Calculated properties

Al (aluminum) (Fm$\bar{3}$m), vacancy-assisted Mo migration, substitutional on the Al site, paired with V_Al; r2SCAN; m_Mo, lowest-energy state 0 μB; relaxation volume in the lowest-energy state -6.9 Å³; d$_{min}$(Mo-Al) in the lowest-energy configuration 2.77 angstrom
W (tungsten) (Im$\bar{3}$m), foreign Mo atom on the (110) crystal face, unreconstructed vicinal (5 4 $\bar{1}$) surface, steps along [1$\bar{1}$1], terrace width 11.6 Å, one Mo per 8.2 Å of step length, Mo adatom attached to the step; RPBE on rescaled PBEsol geometries; magnetic moment on the Mo atom 0.0 μB
ScAl (Pm$\bar{3}$m), vacancy-assisted Mo migration, begun from Mo on an Sc site and an Sc vacancy, lowest pair configuration with Mo relocated to an Al site; PBEsol on r2SCAN geometries; m_Mo at the TS 0 μB